Task: estimate the r2SCAN on r2SCAN+rVV10 geometries result for a freestanding Hf0.5Zr0.5O2 membrane with (001) faces and 6 cation layers, derived from the polar oIII polymorph (Pca2_1) (polar axis c, Hf and Zr in alternate planes, with 2 × (O added as a peroxide) on each face per 26 Å² cell, faces named by its polarization as cut) (remark: not checked against measurements; the film left that phase as it relaxed, and what it became depends on the search).
Answer: difference in vacuum energy level, positively poled face minus negatively poled face 0.02 eV

Q: What does LDA on r2SCAN+rVV10 geometries give for a free-standing (101) film of 8 cation layers cut from polar orthorhombic (Pca21) ZrO2 (polar axis c, with 4 H2O taken up on each face and 1 × (H⁺ taken off on the positive face and H⁺ added on the negative face) per 37 Å² cell) (remark: not checked against measurements; some molecules are loosely bound and turn easily; sensitive to the arrangement of H)?
A: The difference in vacuum energy level, positively poled face minus negatively poled face is 1.09 eV.